Computed values

Task: estimate the r2SCAN result for NaAgGeO3 (space group P212121).
Answer: energy of formation -1.42 eV per atom